First-principles data

| Crystal | Space group | Case | Theory | Result | observed |
|---|---|---|---|---|---|
| F8IRb | I4mm, No. 107 | - | r²SCAN | crystal density 3.88 g/cm3; E_compound − E_competing phases -55 meV atom⁻¹; E_coh 2.68 eV atom⁻¹ | - |
| Au4CuHf5 | P4/n, No. 85 | - | GGA-PBE | crystal density 15.09 g/cm3; E_coh 5.24 eV atom⁻¹; N(EF) 0.51 per eV per atom | - |
| Cl7MoTc | C2/m, No. 12 | - | r2SCAN+rVV10 | crystal density 3.51 g/cm3; E_compound − E_competing phases 22 meV atom⁻¹; E_coh 3.54 eV atom⁻¹ | - |
| spinel zinc ferrite | Fd-3m, No. 227 | - | r2SCAN+U | crystal density 5.31 g/cm3; E_compound − E_competing phases 0 meV atom⁻¹ | density 5.33 g/cm³ (spinel, specific gravity) |
| NbRhSn | F-43m, No. 216 | - | GGA-PBE | crystal density 8.77 g/cm3; E_compound − E_competing phases -118 meV atom⁻¹; E_coh 5.78 eV atom⁻¹ | density 9.06 g/cm³ (AgAsMg type, powder, X-ray density) |
| Gd-123 (GdBCO) | - | - | r²SCAN | crystal density 7.04 g/cm3; E_compound − E_competing phases 1 meV atom⁻¹; E_coh 5.08 eV atom⁻¹; N(EF) 0.20 per eV per atom | - |
| FeLuO3 | Pnma, No. 62 | - | r2SCAN+rVV10 | crystal density 7.79 g/cm3; E_compound − E_competing phases 15 meV atom⁻¹; E_coh 6.44 eV atom⁻¹ | density 8.46 g/cm³ (single crystal, X-ray density, X-ray diffraction) |
| C3GaTa4 | P6_3/mmc, No. 194 | spin-restricted | r²SCAN | crystal density 13.58 g/cm3; E_coh 7.85 eV atom⁻¹; N(EF) 0.30 per eV per atom | - |
| Cs2O8SbSc2Sm | P-1, No. 2 | - | r²SCAN | crystal density 4.79 g/cm3; E_compound − E_competing phases 78 meV atom⁻¹ | - |
| Lu2NaO6Ta | R3, No. 146 | - | r2SCAN+rVV10 | crystal density 8.42 g/cm3; E_compound − E_competing phases 29 meV atom⁻¹; E_coh 6.97 eV atom⁻¹ | - |
| I4TeY2 | C2/m, No. 12 | - | r²SCAN | crystal density 5.06 g/cm3; E_compound − E_competing phases 95 meV atom⁻¹; E_coh 3.78 eV atom⁻¹ | - |
| Ga5HgY3 | P-62m, No. 189 | spin-restricted | r²SCAN | crystal density 6.99 g/cm3; E_coh 3.69 eV atom⁻¹; N(EF) 0.49 per eV per atom | - |
| 2H-cesium nickel fluoride | - | - | r²SCAN | crystal density 4.72 g/cm3; E_compound − E_competing phases 5 meV atom⁻¹; E_coh 4.18 eV atom⁻¹ | - |
| Hf4Os6IrGe6 | Im-3m | - | r²SCAN | crystal density 15.29 g/cm3; E_coh 6.67 eV atom⁻¹; N(EF) 0.56 per eV per atom | - |
| NPTaV2 | Cmcm, No. 63 | - | r²SCAN | crystal density 9.15 g/cm3; E_compound − E_competing phases 114 meV atom⁻¹; E_coh 6.07 eV atom⁻¹; N(EF) 0.64 per eV per atom | - |
| Ca3Lu4O11Sr2 | C2/m, No. 12 | - | r²SCAN | crystal density 6.90 g/cm3; E_compound − E_competing phases 26 meV atom⁻¹; E_coh 6.40 eV atom⁻¹ | - |
| Sr3Pb2Mn5O15 | P4/mmm | - | r2SCAN+U | crystal density 7.14 g/cm3; E_compound − E_competing phases 85 meV atom⁻¹ | - |
| Au3Mg2Pt | P4/mmm, No. 123 | - | r²SCAN | crystal density 13.76 g/cm3; E_compound − E_competing phases 71 meV atom⁻¹; E_coh 3.73 eV atom⁻¹; N(EF) 0.32 per eV per atom | - |
| CdMg2MnTe4 | Pnma, No. 62 | - | r2SCAN+rVV10 | crystal density 4.50 g/cm3; E_coh 3.05 eV atom⁻¹ | - |
| kesterite-type Cu2SiTe4Zn | - | - | GGA-PBE | crystal density 5.55 g/cm3; E_compound − E_competing phases 6 meV atom⁻¹; E_coh 2.97 eV atom⁻¹ | Cu2SiTe4Zn (stannite, I-42m): density 5.77 g/cm³ (300 K, X-ray) |
| Pb2Rh3Sr | P6mm, No. 183 | - | r²SCAN | crystal density 10.36 g/cm3; E_compound − E_competing phases 4 meV atom⁻¹; E_coh 4.28 eV atom⁻¹; N(EF) 0.47 per eV per atom | - |
| K2O6RuSb | P23, No. 195 | - | r²SCAN | crystal density 4.53 g/cm3; E_compound − E_competing phases 20 meV atom⁻¹; E_coh 4.32 eV atom⁻¹ | - |
| TiO2-II | Pbcn | no spin | r2SCAN+U | crystal density 4.31 g/cm3 | TiO2 (columbite TiO2-II, Pbcn): density 4.33 g/cm³ |
| LiNOTh | P3m1, No. 156 | - | r²SCAN | crystal density 7.12 g/cm3; E_coh 6.01 eV atom⁻¹ | - |
| RbTl2SbF6 | Cm | - | r2SCAN+rVV10 | crystal density 6.12 g/cm3; E_compound − E_competing phases 49 meV atom⁻¹; E_coh 3.75 eV atom⁻¹ | - |
| AlScSi4Yb4 | P4/m, No. 83 | - | r²SCAN | crystal density 6.87 g/cm3; E_compound − E_competing phases 51 meV atom⁻¹; E_coh 4.11 eV atom⁻¹; N(EF) 0.96 per eV per atom | - |
| AgNaO | I4/mmm, No. 139 | - | r²SCAN | crystal density 4.77 g/cm3; E_compound − E_competing phases -37 meV atom⁻¹; E_coh 3.17 eV atom⁻¹ | - |
| LuMgGaO4 | R3m | - | r²SCAN | crystal density 6.63 g/cm3; E_compound − E_competing phases 37 meV atom⁻¹; E_coh 5.85 eV atom⁻¹ | - |
| BaB2O4 | Aea2 | - | r²SCAN | crystal density 3.74 g/cm3; E_compound − E_competing phases 12 meV atom⁻¹; E_coh 6.57 eV atom⁻¹ | BaB2O4 (β, R3c): density 3.849 g/cm³ |
| lithium orthoborate | P6_3/m, No. 176 | - | r²SCAN | crystal density 2.23 g/cm3; E_compound − E_competing phases 67 meV atom⁻¹; E_coh 5.13 eV atom⁻¹ | - |
| antimony pentachloride | C2/c, No. 15 | - | r2SCAN+D4 | crystal density 2.73 g/cm3; E_compound − E_competing phases 24 meV atom⁻¹ | - |
| MgZnSi2P4 | C2 | - | r²SCAN | crystal density 2.82 g/cm3; E_compound − E_competing phases 10 meV atom⁻¹; E_coh 3.72 eV atom⁻¹ | - |